{"formula": "AgC4N3", "sg": "No. 46", "case": "substitutional Hg on the Ag site, 1/4 substitution", "xc": "LDA", "remark": "doubtful", "total spin moment ms of the cell [Bohr magnetons]": 0.313, "largest atomic spin magnetic moment [Bohr magnetons]": 0.163}
{"formula": "YSc6GaN8", "sg": "No. 25", "case": "neutral Sc-site vacancy (site 3 of 6), periodic cell with 32 atoms", "xc": "GGA-PBEsol", "remark": "doubtful: the moment doesn't fit the electron count, so bands are partly filled on this k-mesh", "total spin moment ms of the cell [Bohr magnetons]": 0.590, "largest atomic spin magnetic moment [Bohr magnetons]": 0.117}
{"formula": "CdHg2S2Se", "sg": "C2", "case": "Sb substituting for Se, 1 in 4", "xc": "rev-vdW-DF2", "remark": "doubtful", "total spin moment ms of the cell [Bohr magnetons]": 0.011, "largest atomic spin magnetic moment [Bohr magnetons]": 0.003}
{"formula": "RhCoNiAl3", "sg": "No. 156", "case": "substitutional In on the Al site (next to 6 Al, 3 Co, 2 Ni and 3 Rh), 16.7% In-doped", "xc": "HSE06", "remark": "doubtful", "total spin moment ms of the cell [Bohr magnetons]": 3.717}
{"formula": "monoclinic LaTaO4", "sg": "P21/c", "case": "C substituting for O (site 3 of 4), 3.12% C", "xc": "vdW-DF-cx", "total spin moment ms of the cell [Bohr magnetons]": 2, "largest atomic spin magnetic moment [Bohr magnetons]": 0.670}
{"formula": "InGa4BAs6", "sg": "No. 115", "case": "neutral As-site vacancy (next to 2 B and 2 Ga), periodic cell with 24 atoms", "xc": "r²SCAN", "total spin moment ms of the cell [Bohr magnetons]": 1, "largest atomic spin magnetic moment [Bohr magnetons]": 0.234}
{"formula": "BeZn3Se4", "sg": "No. 215", "case": "substitutional Sb on the Zn site, 1/12 substitution", "xc": "r2SCAN+rVV10", "total spin moment ms of the cell [Bohr magnetons]": 1, "largest atomic spin magnetic moment [Bohr magnetons]": 0.332}
{"formula": "Ga4Te2SeS", "case": "neutral Ga-site vacancy (site 5 of 8) in a sheet, periodic cell with 32 atoms", "xc": "r²SCAN", "total spin moment ms of the cell [Bohr magnetons]": 1, "largest atomic spin magnetic moment [Bohr magnetons]": 0.271}
{"formula": "CoNiCuSi", "sg": "No. 216", "case": "substitutional Au on the Co site, 1/8 substitution", "xc": "HISS", "remark": "doubtful", "total spin moment ms of the cell [Bohr magnetons]": 11.87}
{"formula": "WIrCo2", "sg": "No. 40", "case": "substitutional Mn on the Co site (next to 6 Co, 2 Ir and 4 W), 1/16 substitution", "xc": "GGA-PBEsol", "remark": "doubtful", "total spin moment ms of the cell [Bohr magnetons]": 3.683}
{"formula": "Sc4In2AlN7", "sg": "No. 8", "case": "neutral In-site vacancy (site 2 of 2), periodic cell with 42 atoms", "xc": "GGA-PBEsol", "remark": "doubtful", "total spin moment ms of the cell [Bohr magnetons]": 0.412, "largest atomic spin magnetic moment [Bohr magnetons]": 0.091}
{"formula": "NaScS2", "sg": "No. 166", "case": "substitutional As on the S site, 1/14 substitution", "xc": "TASK", "total spin moment ms of the cell [Bohr magnetons]": 1, "largest atomic spin magnetic moment [Bohr magnetons]": 0.304}
{"formula": "KPbIrH6", "sg": "No. 156", "case": "substitutional Sn on the Ir site, 12.5% Sn-doped", "xc": "GGA-PBEsol", "remark": "doubtful", "total spin moment ms of the cell [Bohr magnetons]": 0.500, "largest atomic spin magnetic moment [Bohr magnetons]": 0.019}
{"formula": "GdP5", "sg": "No. 11", "case": "substitutional Ca on the Gd site, 1/6 substitution", "xc": "HSE06", "remark": "doubtful", "total spin moment ms of the cell [Bohr magnetons]": 34.75, "largest atomic spin magnetic moment [Bohr magnetons]": 6.891}
{"formula": "Sr3CaF8", "sg": "I4/mmm", "case": "Na substituting for Ca, 1 in 4", "xc": "r2SCAN+D4", "total spin moment ms of the cell [Bohr magnetons]": 1, "largest atomic spin magnetic moment [Bohr magnetons]": 0.088}
{"formula": "Mg3Zn4S2Se5", "sg": "No. 160", "case": "neutral Zn-site vacancy (site 3 of 4), periodic cell with 42 atoms", "xc": "r²SCAN", "remark": "doubtful: the moment doesn't fit the electron count, so bands are partly filled on this k-mesh", "total spin moment ms of the cell [Bohr magnetons]": 1.747, "largest atomic spin magnetic moment [Bohr magnetons]": 0.302}
{"formula": "YAlO3", "sg": "Pnma", "case": "Pd substituting for Al, 12.5% Pd", "xc": "GGA-PBEsol", "total spin moment ms of the cell [Bohr magnetons]": 1, "largest atomic spin magnetic moment [Bohr magnetons]": 0.548}
{"formula": "Tl2PbZrS4", "sg": "C2/c", "case": "neutral Zr-on-Pb antisite, 32-atom cell", "xc": "optB88-vdW", "remark": "doubtful: the moment doesn't fit the electron count, so bands are partly filled on this k-mesh", "total spin moment ms of the cell [Bohr magnetons]": 1.888, "largest atomic spin magnetic moment [Bohr magnetons]": 0.675}
{"formula": "ordered Cs0.75Rb0.25Br", "sg": "No. 139", "case": "neutral interstitial Br, periodic cell with 32 atoms", "xc": "LDA", "total spin moment ms of the cell [Bohr magnetons]": 1, "largest atomic spin magnetic moment [Bohr magnetons]": 0.479}
{"formula": "FePtSb6", "sg": "C2/m", "case": "Co substituting for Pt, 1 in 4", "xc": "GGA-PBEsol", "remark": "doubtful: the moment doesn't fit the electron count, so bands are partly filled on this k-mesh", "total spin moment ms of the cell [Bohr magnetons]": 0.750, "largest atomic spin magnetic moment [Bohr magnetons]": 0.212}
{"formula": "kesterite Cu2ZnSnSe4", "sg": "I-4", "case": "I substituting for Se, 1 in 20", "xc": "GGA-PBEsol", "remark": "doubtful", "total spin moment ms of the cell [Bohr magnetons]": 0.238, "largest atomic spin magnetic moment [Bohr magnetons]": 0.031}
{"formula": "Ba5Bi2O2", "sg": "No. 123", "case": "neutral O-site vacancy, periodic cell with 36 atoms", "xc": "EV93", "remark": "doubtful: the moment doesn't fit the electron count, so bands are partly filled on this k-mesh", "total spin moment ms of the cell [Bohr magnetons]": 1.704, "largest atomic spin magnetic moment [Bohr magnetons]": 0.041}
{"formula": "Ga3Al4N7", "sg": "No. 12", "case": "substitutional Hg on the Al site (site 2 of 2), 1/16 substitution", "xc": "r²SCAN", "total spin moment ms of the cell [Bohr magnetons]": 1, "largest atomic spin magnetic moment [Bohr magnetons]": 0.176}
{"formula": "BeAg2GeSe4", "sg": "No. 82", "case": "substitutional Bi on the Se site, 1/16 substitution", "xc": "AM05", "total spin moment ms of the cell [Bohr magnetons]": 1, "largest atomic spin magnetic moment [Bohr magnetons]": 0.356}